Calculated properties

Mn2AuZn [P4/mmm], +0.75% uniaxial strain along [110]
functional: WC
remark: not the ground state
total magnetic moment per atom: 1.9 Bohr magnetons per atom

rock-salt chromium(III) nitride [Fm-3m, #225]
functional: r²SCAN
remark: not the ground state
total magnetic moment per atom: 1.5 Bohr magnetons per atom